DFT results

| Compound | Symmetry | System | Theory | Remark | Result |
|---|---|---|---|---|---|
| ordered In0.75Al0.25N | P3m1 | C_N center (site 3 of 4), doped with 25% carbon | HSE06 | - | calculated gap between filled and empty levels 0.000 eV |
| RbK3Hg2O4 | Amm2 | - | MACE-MPA-0 (machine-learned potential) | - | bulk modulus 30 GPa |
| Fe2Co(100) surface | Fmmm | 4.2-Å-thick slab | LDA | doubtful: it includes the strain energy of another functional's geometry | surface energy 3.58 J/m2 |
| FeCoB | Fmmm | (110) surface, 3.6 Å film | PBEsol | doubtful | density of states within about 0.2 eV of the Fermi level 0.836 states/eV per atom |
| Li2HOI | Pnma | (001) surface, 6.5 Å film | HSE06@PBE | - | ionization energy 6.68 eV |
| ordered BiSbSe0.5S1.5Te | Pm | - | PBE+D3(BJ) | - | mean distance from Se to its 3 nearest neighbours 2.831 Å; mean distance from S to its 3 nearest neighbours 2.725 Å |
| Al5P3As2 | - | (100) film, about 8 Å thick ({110} on the underlying cubic axes) | r²SCAN+D4 | - | ionization energy 5.89 eV |
| Sn2CGe | P63mc | - | PET-OMat-S (machine-learned potential) | - | bulk modulus 62 GPa |
| MgTi2O4 | Cmcm | - | TPSS | doubtful: it includes the strain energy of another functional's geometry | energy of formation -2.88 eV/atom |
| NiPt3Si4 | I4mm | neutral Va_Pt center (10-fold site), 32-atom supercell | r2SCAN | - | density of states within about 0.4 eV of the Fermi level 0.277 states/eV per atom |
| Ga3AsBi2 | Imm2 | - | PBEsol | - | energy of formation -0.06 eV/atom |
| Ga2PN | P-4m2 | - | r2SCAN | - | energy of mixing from GaN and GaP in the F-43m structure 257.6 meV/atom |
| TaNbC | P3m1 | neutral Ta_i center, 27-atom supercell | r2SCAN | - | density of states within about 0.4 eV of the Fermi level 0.372 states/eV per atom |
| ordered Sn0.5Ge0.5S2 | P3m1 | - | HSE06 | - | calculated widest gap near the Fermi level 1.357 eV; calculated gap between filled and empty levels 1.357 eV |
| ordered Sn0.5Ge0.5 | P21/m | neutral Va_Ge center (next to 1 Ge and 3 Sn), 24-atom supercell | PBE | - | density of states within about 0.4 eV of the Fermi level 0.321 states/eV per atom |
| Y4Ti3SnO14 | R-3m | - | TPSS | - | mean electron mass 1.64 m_e |